Computed values

DFT-PBEsol run on CuMnSnSe4 [Imma], neutral Sn-on-Mn antisite, 28-atom cell finished: mean density of states in a window of roughly ±0.4 eV centred on EF = 0.331 states/eV per atom, spin polarisation in the vicinity of the Fermi level = -18.66 %, net μ_spin per cell = 7.582 μ_B, maximum spin magnetic moment on a single atom = 3.601 μ_B